Simulation summary

- GaIn₃AsN₂Sb [Cm, #8]: DFT-PBEsol E_form 0.04 eV per atom
- ZnHg₂CdTeS₃ [Cm, #8]: DFT (LDA) (remark: doubtful: it includes the strain energy of another functional's geometry) E_form -0.39 eV per atom